First-principles data

amorphous InGaZnO4, O atom (neighbours Ga at 1.85 Å (which has 5 O), In at 2.08 Å (4 O), In at 2.10 Å (6 O); 3.79 Å from the defect) at an O vacancy (charge 0; the missing O was bonded to 3 In and 1 Ga; nearest metals In at 1.9 Å, In at 2.0 Å, In at 2.5 Å, Ga at 2.5 Å and Ga at 2.9 Å), 1 eV broadening, energy scale calibrated to ZnO's measured peak
functional: r2SCAN with a full core hole
remark: such values missed their lab check; a learned potential made the glass
oxygen K-edge photoabsorption onset (defined by σ reaching 0.25 Mb): 532.23 eV
centre of gravity of the oxygen K-edge X-ray absorption spectrum over 528–548 eV: 538.83 eV
E_peak (O K-edge XAS, peak 1 of 4): 534.3 eV
photon energy of O K-edge absorption peak 2 of 4: 537.1 eV
O K-edge XAS peak energy E_peak (3rd of 4): 540.0 eV
energy position of peak 4 of 4 in the O K-edge X-ray absorption near-edge structure: 542.6 eV